a free-standing (110) film of 6 cation layers cut from tetragonal (P42/nmc) ZrO2, indexed on a 3.6 × 3.6 × 5.2 Å cell, at +1.5% biaxial strain, bare, held to its symmetry / r2SCAN+rVV10 (remark: not checked against measurements) / σxx of the identically strained bulk (x ∥ 5.16 Å in-plane lattice vector, tensile > 0): 6.89 GPa / in-plane stress perpendicular to the 5.16 Å cell edge in the bulk crystal at the same strain (tensile positive): 4.70 GPa / absolute off-diagonal in-plane stress σxy of the equally strained bulk crystal (x ∥ 5.16 Å lattice vector): 0.00 GPa